According to DFT (r2SCAN), hexagonal RhAgO<sub>2</sub> in P6<sub>3</sub>/mmc has a nearest neighbours (Rh–O) of 2.04 Å and a nearest neighbours (Ag–O) of 2.10 Å.

According to DFT (r2SCAN), K2TlPu3O12 in R-3m has a nearest neighbours (Pu–O) of 1.79 Å, a nearest neighbours (K–O) of 2.79 Å and a nearest neighbours (Tl–O) of 3.00 Å.

According to r2SCAN+U+rVV10, monoclinic NiKRb<sub>2</sub>Br<sub>6</sub> in P2<sub>1</sub>/c has a nearest neighbours (Ni–Br) of 2.53 Å, a nearest neighbours (K–Br) of 3.20 Å and a nearest neighbours (Rb–Br) of 3.36 Å.

At the DFT (r2SCAN) level, SrPt2O4 in I41/a shows a nearest neighbours (Pt–O) of 1.97 Å and a nearest neighbours (Sr–O) of 2.49 Å.

At the DFT (r2SCAN) level, RaGd2Si3O10 in P21/m shows a nearest neighbours (Si–O) of 1.61 Å, a nearest neighbours (Gd–O) of 2.24 Å and a nearest neighbours (Ra–O) of 2.79 Å.

At the DFT (r2SCAN) level, triclinic RbCuS<sub>2</sub>O<sub>8</sub> in P-1 shows a nearest neighbours (S–O) of 1.45 Å, a nearest neighbours (Cu–O) of 1.84 Å and a nearest neighbours (Rb–O) of 2.92 Å.

According to DFT (r2SCAN), orthorhombic Ga<sub>3</sub>NiSr<sub>2</sub> in Pmm2 has a nearest neighbours (Ni–Ga) of 2.38 Å, a nearest neighbours (Ga–Ga) of 2.50 Å, a nearest neighbours (Sr–Ga) of 3.29 Å and a nearest neighbours (Sr–Ni) of 3.32 Å.

According to DFT (r2SCAN), monoclinic LiNa<sub>2</sub>BO<sub>3</sub> in C2 has a nearest neighbours (B–O) of 1.37 Å, a nearest neighbours (Li–O) of 1.86 Å and a nearest neighbours (Na–O) of 2.21 Å.

According to DFT (r2SCAN), trigonal GaKAsH in P3m1 has a nearest neighbours (Ga–H) of 1.63 Å, a nearest neighbours (Ga–As) of 2.48 Å and a nearest neighbours (K–H) of 2.57 Å.

According to DFT (r2SCAN), monoclinic In<sub>4</sub>Au<sub>2</sub>Pd<sub>3</sub> in C2/m has a nearest neighbours (Pd–In) of 2.76 Å and a nearest neighbours (Pd–Au) of 2.83 Å.

At the DFT (r2SCAN) level, orthorhombic SnIr<sub>2</sub>Mg<sub>8</sub> in Immm shows a nearest neighbours (Mg–Ir) of 2.69 Å, a nearest neighbours (Mg–Mg) of 2.69 Å and a nearest neighbours (Mg–Sn) of 2.97 Å.

According to r2SCAN+rVV10, orthorhombic Sr<sub>6</sub>AsP<sub>2</sub> in Pnnm has a nearest neighbours (Sr–P) of 3.02 Å and a nearest neighbours (Sr–As) of 3.08 Å.

At the DFT (r2SCAN) level, Zr3InC2 in P63/mmc shows a nearest neighbours (Zr–C) of 2.26 Å and a nearest neighbours (Zr–In) of 3.18 Å.

According to DFT (r2SCAN), rhombohedral MgCu<sub>3</sub>Rb<sub>2</sub>F<sub>12</sub> in R-3m has a nearest neighbours (Cu–F) of 1.87 Å, a nearest neighbours (Mg–F) of 1.97 Å and a nearest neighbours (Rb–F) of 3.03 Å.

At the DFT (r2SCAN) level, tetragonal InCu<sub>2</sub>La<sub>2</sub> in P4/mbm shows a nearest neighbours (Cu–Cu) of 2.56 Å, a nearest neighbours (La–Cu) of 3.02 Å and a nearest neighbours (Cu–In) of 3.15 Å.

According to r2SCAN+rVV10, orthorhombic Tl<sub>5</sub>OCl<sub>2</sub>F in Cmc2<sub>1</sub> has a nearest neighbours (Tl–O) of 2.30 Å, a nearest neighbours (Tl–F) of 2.47 Å and a nearest neighbours (Tl–Cl) of 2.97 Å.